Simulation summary

According to GGA-PBEsol, Cs1 Li4 P2 Rb1 (Pmm2) has a G_Hill of 12.78 GPa, a polycrystalline Young's modulus (Hill) of 32.12 GPa, a maximum phonon frequency at Γ (simulation cell) of 468.0 1/cm, a Poisson's ratio (Voigt–Reuss–Hill average) of 0.257, a longitudinal sound speed in the polycrystalline material of 3.812 km/s and a polycrystalline transverse sound velocity of 2.181 km/s.
According to GGA-PBEsol, C1 Si1 Ta1 V1 (P-3m1) has a cell volume per atom of 12.3 Å^3/atom.
At the DD-RSH-CAM level, O2 S2 Sb4 Se1 Te1 (Cm) (-2% uniaxial strain along [010]) shows a computed energy band gap of 1.11 eV.
At the HSE06 hybrid DFT level, CaTl2I4 (C2/m) (at 2 GPa) shows a computed lowest direct band-gap energy E_dir of 3.529 eV.
According to GGA-PBEsol, Al4 Ga1 In1 N3 P3 (Cm) (+1.5% uniaxial strain along [100]) has a strain energy of 1.697 meV/atom and a longitudinal stress in uniaxial tension (+) or compression (−) of 2.315 GPa.
At the v2-sregTM level, Mo3PdSe8 (R-3) shows a magnetic moment per atom of 0.34 μB/atom.
At the ωB97X level, tin sesquioxide (P2_1/c) (on the lattice of Pb2O3) shows a computed lowest direct band-gap energy E_dir of 6.877 eV.
At the SevenNet-0 (machine-learned potential) level, Ni3Cu2Pt (C2/m) shows a bulk modulus B of 184 GPa.
According to GGA-PBEsol, NaLiSc2Te4 (I-4) (on the lattice of NaLiGa2Te4) (remark: without LO-TO splitting) has a highest Γ-point phonon frequency of 344 1/cm.
At the TASK level, Si2CGe (I-42d) shows a computed energy band gap of 0.91 eV.
According to PBEsol+D3(BJ), Al3 Ge1 La1 (I4mm) has a formation energy per atom of -0.42 eV/atom.
At the HSE06 hybrid DFT level, V1 Zn3 (Pm-3m) shows a mean density of states in a window of roughly ±0.2 eV centred on E_F of 0.396 states/eV per atom and an average electron speed at the Fermi level of 4.594 10⁵ m/s.